{"compound": "α-cristobalite SiO2(101) with 4.9 single silanols per nm²", "system": "C atom (in a molecule with no bond to the surface; bonded to H, 2 C and Ir; C-C 1.43 to 1.52 Å, C-Ir 2.12 Å; one of 4 alike) of intact adsorbed (1,5-cyclooctadiene)(ethylcyclopentadienyl)iridium, coverage 0.61 per nm²", "method": "r2SCAN+rVV10", "bond length C-H [Å]": 1.09, "height above the adsorbate-free surface's top heavy atom [Å]": 3.0}
{"compound": "reaction Ru(acac)3* → Ru(acac)2* + acac* on Al/Ru-terminated RuAl(110)", "system": "acac: acetylacetonate", "method": "harmonic transition-state theory on RPBE//rev-vdW-DF2", "log10 of the forward rate constant in s⁻¹ (200 °C)": 9.8, "log10 of the forward rate constant in s⁻¹ (300 °C)": 10.2, "log10 of the forward rate constant in s⁻¹ (400 °C)": 10.6, "log10 of the backward rate constant in s⁻¹ (300 °C, per site at unit coverages)": 6.7, "log10 of the reaction probability per collision from the gas (300 °C)": -12.2}
{"compound": "Cu in place of one Ru atom 0.3 Å below the Ru(10-11) surface", "method": "r2SCAN+rVV10 on rescaled rev-vdW-DF2 geometries", "remark": "the same calculation in rev-vdW-DF2 missed its lab check on pure metals", "substitution energy (Cu taken from solid Cu, Ru returned to solid Ru) [eV]": 0.00, "segregation energy (from the like site 4.4 Å deep, negative if this site is favored) [eV]": -0.89}
{"compound": "amorphous In-Ga-Zn-O (In:Ga:Zn = 3:1:2)", "system": "Ga atom (bonded to 4 O; 3.43 Å from the defect) at interstitial H (charge +1; as a hydroxyl; nearest metals Zn at 2.3 Å, Zn at 2.5 Å, Zn at 2.8 Å, Ga at 3.1 Å and Zn at 3.1 Å)", "method": "LAK on r2SCAN geometries", "remark": "such values missed their lab check; a learned potential made the glass", "quadrupole coupling C_Q of ⁷¹Ga [MHz]": 13.2}
{"compound": "amorphous In-Ga-Zn-O (In:Ga:Zn = 1:1:2)", "system": "O atom (bonded to 1 In, 1 Ga and 1 Zn at 1.85 to 2.08 Å), defect-free, melt-quenched sample 7", "method": "r2SCAN meta-GGA", "remark": "such values missed their lab check; a learned potential made the glass", "quadrupole coupling C_Q of ¹⁷O [MHz]": 3.98, "field-gradient asymmetry η": 0.52}
{"compound": "amorphous In-Ga-Zn oxide (In:Ga:Zn = 2:1:3)", "system": "O atom (bonded to 4 Zn; 3.22 Å from the defect) at interstitial H (charge -1; as H on metal; nearest metals Zn at 1.7 Å, Zn at 1.9 Å, Zn at 2.5 Å, Zn at 2.8 Å and Zn at 3.1 Å)", "method": "r2SCAN meta-GGA", "remark": "such values missed their lab check; a learned potential made the glass; usually not the lowest form at this charge; includes a lasting rearrangement of the glass", "quadrupole coupling C_Q of ¹⁷O [MHz]": 3.02, "field-gradient asymmetry η": 0.45}
{"compound": "amorphous Ga2O3", "system": "Ga atom (bonded to 4 O; to 5 O without the defect; 2.24 Å from the defect) at an O vacancy (charge +2; the missing O was bonded to 3 Ga; nearest metals Ga at 2.0 Å, Ga at 2.2 Å, Ga at 2.6 Å, Ga at 3.1 Å and Ga at 3.4 Å)", "method": "r2SCAN meta-GGA", "remark": "not checked against measurements; a learned potential made the glass; without the cell's charged background, about 0.2 eV higher per unit of positive charge; with the core hole its sign may differ", "initial-state Ga 1s binding-energy shift (relative to its element's mean in the defect-free film) [eV]": 0.52, "initial-state Ga 1s binding-energy shift (relative to the same atom without the defect) [eV]": 0.66}
{"compound": "the reaction HCOOH* → HCO* + OH* on Rh(111) precovered with 1.3 (Cp) per nm²", "system": "1.57 nm² cell", "method": "rev-vdW-DF2", "remark": "this method missed its lab check on clean surfaces' barriers", "activation barrier from the adsorbed reactant [eV]": 0.28, "reverse activation barrier from the separately adsorbed products [eV]": 0.47}
{"compound": "single chromium adatom at an A-type step, with its square microfacet, on Cu(111)", "method": "transition-state theory on PBEsol with r2SCAN+rVV10's prefactor", "remark": "the same calculation in r2SCAN+rVV10 missed its lab check on barriers; the prefactor is assumed, and may be tenfold off", "rate per path of descending the step by exchange (25 °C) [s⁻¹]": 15000, "rate per path of descending the step by exchange (100 °C) [s⁻¹]": 570000, "rate per path of descending the step by exchange (250 °C) [s⁻¹]": 3.8e+07, "rate per path of descending the step by exchange (400 °C) [s⁻¹]": 3.8e+08}
{"compound": "(001) silicon with Hf0.5Zr0.5O2 over an interlayer of SiO2", "system": "Si atom (bonded to 1 H at 1.45 Å and 3 O at 1.59 to 1.69 Å; bonded to the added H; 2.3 Å into the amorphous SiO2 from the SiO2/Hf0.5Zr0.5O2 interface nearest the channel's lower face) at interstitial H (charge -1; 2.5 Å into the amorphous SiO2 from the SiO2/Hf0.5Zr0.5O2 interface nearest the channel's lower face) in a stack", "method": "HSE06 hybrid DFT", "remark": "one small model of the interface; atoms move off their sites", "intrinsic-atomic-orbital (IAO) charge of Si (ground state) [e]": 1.55}
{"compound": "bilayer of GaSe-type GaInTe2 (Te-Ga-In-Te from the bottom) in AbbA BccB stacking", "system": "sites labeled bottom to top, uppercase for anions and lowercase for cations", "method": "r2SCAN+rVV10", "remark": "not checked against measurements", "electrostatic potential step (vacuum above minus below) [mV]": -281.1, "electron transfer from the lower layer to the upper [×10¹² cm⁻²]": 1.11}
{"compound": "amorphous In-Ga-Zn oxide (In:Ga:Zn = 1:1:4)", "system": "In atom (with a share of the trapped electrons; neighbours O at 2.05, 2.13, 2.18 and 2.19 Å; nearest metal Zn at 2.84 Å; 6.68 Å from the defect) at interstitial H (charge -1; as a hydroxyl; nearest metals Zn at 2.5 Å, Zn at 2.5 Å, Zn at 2.5 Å, Zn at 2.8 Å and Ga at 3.2 Å)", "method": "HSE06 ΔSCF on r2SCAN geometries", "remark": "not checked against measurements; a learned potential made the glass; it may ionize in a larger cell; metals trap two of the electrons, and in HSE06 such forms are almost never as stable as charge +1; without the cell's charged background, about 0.2 eV higher per unit of positive charge", "core-level In 3d binding-energy shift (relative to its element's mean in the defect-free film) [eV]": -0.52}
{"compound": "elementary step *PH → *H + *P on the Co/Si-terminated (110) surface of CoSi2", "method": "optB88-vdW//rev-vdW-DF2", "remark": "not checked against measurements", "reaction energy (each species adsorbed separately) [eV]": -0.39}
{"compound": "Se at the Cu(111)/TiN(111) coincidence interface with N-terminated TiN", "system": "on the most strongly compressed Cu site, 0.66 nm²/solute, 4:3 matched surface cells, rotated 30°, TiN strained by -2.4%/-2.4%", "method": "r2SCAN meta-GGA", "remark": "not checked against measurements; an idealized interface, with no sites tried inside the TiN", "segregation energy from a substitutional site in bulk Cu (negative if bound) [eV]": 0.21}
{"compound": "cubic yttrium oxide", "system": "F-Hf pair (F_O–Hf_Y), charge -2, spin 1, on the Y site with 6 O at a mean 2.28 Å, about C1 symmetry, nucleus: O with 4 Y at 2.21 to 2.32 Å, 2.23 Å from the atom with the most spin", "method": "HSE06 hybrid DFT", "net p spin on the atom (in its PAW sphere) [electrons]": 0.015}
{"compound": "2H-MoS2 (P63/mmc) with a substitutional Re_Mo density of 7.7×10²⁰ cm⁻³ (4.17% of the Mo sublattice)", "system": "layered bulk crystal, periodically repeated neutral dopants, lattice parameters fixed at the undoped r2SCAN+rVV10 values", "method": "r2SCAN on r2SCAN+rVV10 geometries", "remark": "the same calculation in HSE06 missed its lab check", "change from spin-orbit coupling in the optical effective mass (undoped host with as many electrons in rigid bands) [%]": 0.0}
{"compound": "reaction Cu(Me-amd)* → Cu* + Me-amd* on Al-terminated θ-CuAl2(001) precovered with 2.7 CH3CH(CH2)CH3 per nm²", "system": "1.46 nm² cell, Me-amd: N,N'-dimethylacetamidinate", "method": "harmonic transition-state theory on rev-vdW-DF2", "remark": "this method missed its lab check on clean surfaces' barriers; the surface itself rearranges; the saddle has no imaginary mode on a rigid slab; the search may have missed a lower arrangement of the layer; may be too fast, as any rise to the separated fragments isn't counted", "log10 of the forward rate constant in s⁻¹ (200 °C)": 11.5, "log10 of the forward rate constant in s⁻¹ (300 °C)": 11.7, "log10 of the forward rate constant in s⁻¹ (400 °C)": 11.7}
{"compound": "H diffusion in the Ir bulk", "method": "RPBE", "remark": "the same calculation in r2SCAN missed its lab check", "energy of the substitutional H above the most stable state of H there [eV]": 0.70, "energy of the interstitial H above the most stable state of H there [eV]": 0.00}
{"compound": "pristine Ag(111)", "system": "ordered monolayer of the carboxylic acid C3H6O2 (R-COOH → RCOO* + ½ H2, R = ethyl)", "method": "BEEF-vdW on rev-vdW-DF2 geometries", "remark": "not checked against measurements; a small difference, which magnifies errors", "reaction energy per added molecule (on going from 3.97 to 4.63 per nm², negative if favourable) [eV]": -0.1, "reaction energy per added molecule (on going from 4.63 to 5.56 per nm², negative if favourable) [eV]": 0.2}
{"compound": "wurtzite GaN with Li on 8.33% of the cation sites and Ti on 16.7% of the cation sites", "system": "stress-free, one quasi-random Ga36Ti8Li4N48 cell, single domain", "method": "DFT-LDA", "remark": "not checked against measurements", "piezoelectric constant e33 [C/m²]": 1.15, "piezoelectric constant e31 [C/m²]": -0.38, "piezoelectric constant e15 [C/m²]": -0.23, "piezoelectric constant e31,f of a clamped film [C/m²]": -0.80}
{"compound": "zinc blende AlN with In on 8.33% of the cation sites and Gd on 8.33% of the cation sites", "system": "stress-free, one quasi-random Al40In4Gd4N48 cell", "method": "r2SCAN+rVV10", "remark": "not checked against measurements", "lattice constant a [Å]": 4.492}
{"compound": "hydroxylated α-Al2O3(0001) surface (15.3 bridging OH nm⁻²)", "system": "reaction O-H* + SiH2Cl2 → O-SiH2Cl* + HCl (first ligand exchange), 1.37 nm² surface cell", "method": "r2SCAN+rVV10", "remark": "this method missed its lab check on barriers; the path ends above the lowest product, and the step's own rise may be far lower", "overall barrier (largest rise from any state to a later one, desorption included) [eV]": 0.67}
{"compound": "wurtzite Al0.67Sc0.33N(0001) thin-film capacitor with its top and bottom Pt(111) electrodes shorted together", "system": "8 cation planes thick, ordered alloy with zigzag chains of the rarer cation, fcc Pt strained to fit the film, abrupt single-domain model, with Nb in place of the metal of the electrode's first plane at its top interface", "method": "PBEsol with a finer k-mesh on r2SCAN+rVV10 geometries", "remark": "not checked against measurements; an electrode reconstructed", "energy difference between the polarities (polarized up minus down) [J/m²]": 2.65}
{"compound": "bare, unpassivated (100) TiN", "system": "N atom (bonded to H, and to Ti of the surface) of intact adsorbed NH, areal coverage of 0.86 per square nanometer", "method": "r2SCAN on r2SCAN+rVV10 geometries", "remark": "a bond of the surface opens", "Bader charge of N (ground state) [e]": -1.30, "Bader charge of N (with the core hole, counting its charge) [e]": -1.22, "adsorbate's gain of Bader electrons with the core hole (which overstates the charge transfer)": 0.69}
{"compound": "bimolecular oxidative-addition reaction between NiCl2(g) and HBr(g) producing NiHBrCl2(g)", "method": "ωB97X-D3(BJ)", "Hirshfeld charge on the Ni in the first reactant [e]": 0.41, "Br-H distance (reacting bond in the second reactant) [Å]": 1.42, "Br-H Mayer bond order (reacting bond in the second reactant)": 0.99, "Hirshfeld charge on the Br in the second reactant [e]": -0.10}
{"compound": "Zn2SnO4 (P4122) with In replacing 12.5% of the Zn atoms, i.e. 3.1×10²¹ In atoms per cm³", "system": "uncharged dopants in a regular array, each next to 4 oxygen atoms, r2SCAN lattice as before doping, point symmetry 2 at the dopant, SOC ignored", "method": "TASK on r2SCAN geometries", "remark": "not checked against measurements; another form is close in energy, and other methods may prefer it", "shift on doping of the lowest level into which the valence band edge splits [eV]": -0.239, "spectral weight of the lowest level into which the valence band edge splits [%]": 35, "shift on doping of the second-lowest level into which the valence band edge splits [eV]": -0.011, "spectral weight of the second-lowest level into which the valence band edge splits [%]": 57}
{"compound": "the reaction Al(CH3CH(CH2)CH3)Cl* → AlCl* + CH3CH(CH2)CH3* on Al-terminated D023-ZrAl3(110)", "method": "harmonic transition-state theory on RPBE//rev-vdW-DF2", "log10 of the forward rate constant in s⁻¹ (200 °C)": 5.7, "log10 of the forward rate constant in s⁻¹ (300 °C)": 6.9, "log10 of the forward rate constant in s⁻¹ (400 °C)": 7.7, "log10 of the backward rate constant in s⁻¹ (300 °C, per site at unit coverages)": 9.0}
{"compound": "ferroelectric orthorhombic hafnium oxide", "system": "Ta atom occupying a Hf lattice site, charge -1, spin 1, about C1 symmetry, nucleus: O with 3 Hf at 2.11 to 2.22 Å and 1 Ta at 2.19 Å, 2.19 Å from the atom with the most spin", "method": "r2SCAN on HSE06 geometries", "remark": "the electron may be partly the host's own", "quadrupole coupling eQVzz/h of ¹⁷O [MHz]": -1.66, "net spin on the atom (in its Voronoi cell) [electrons]": 0.073}
{"compound": "thermal MoO2Br2–SiH3N(CH3)2 ALD cycle for MoSi2 on the Mo/Si-terminated (110) face of tetragonal MoSi2", "system": "doses: 10 Pa for 2 s then 100 Pa for 10 s, with 5 s purges", "method": "a mean-field microkinetic model on optB88-vdW//rev-vdW-DF2 (worse than guessing on published processes)", "remark": "this model missed its lab check; some by-products' volatility is assumed; no growth of MoSi2, with solid SiO2 favoured; that may be false, as this functional puts deposition too far uphill; not yet steady", "net Mo growth per cycle (200 °C) [atoms/nm²]": 0.013, "net Si growth per cycle (200 °C) [atoms/nm²]": 0.026}
{"compound": "oxygen interstitial close to the amorphous Al2O3/amorphous InGaZnO4 interface", "system": "0.5 Å past interface 2 into the amorphous InGaZnO4, for q = +2 bound to 1 O + 1 Zn, for q = -2 bound to 1 Al + 2 In + 1 Zn", "method": "HSE06 hybrid DFT", "remark": "one site in one model; shallow levels aren't counted; includes a wider rearrangement of the stack; its depth differs with its charge", "stable charge with the Fermi level at the VBM of amorphous InGaZnO4 [e]": 2, "stable charge with the Fermi level at the CBM of amorphous InGaZnO4 [e]": -2}
{"compound": "dangling Si bond with mixed Si2O back-bonding and added Br, near the interface of HfO2/SiO2 on Si(001)", "system": "0.5 Å inside the Si from interface 4, where its bottom (001) surface meets SiO2", "method": "HISS", "remark": "one site in one model; the site was built around H, so may be tight; a lower structure may be missing; its depth differs with its charge; not checked against measurements", "passivation reaction energy (negative if exothermic) exchanging atoms with Br2 molecules (Fermi level at mid-gap of Si) [eV]": -2.67, "passivation reaction energy (negative if exothermic) from HBr, releasing 1/2 H2 (Fermi level at mid-gap of Si) [eV]": -2.10}
{"compound": "the reaction SiCl4* → SiCl3* + Cl* on Si-terminated tetragonal WSi2(112) precovered with 6.4 Br per nm²", "system": "1.24 nm² cell", "method": "RPBE//rev-vdW-DF2", "remark": "the layer has a lower arrangement that the search missed; the surface itself rearranges; counts from the reactant's rearranged layer; the top may be too high, as its layer is in a higher form than the reactant's", "energy of the transition state relative to the gas-phase reactant [eV]": 3.56}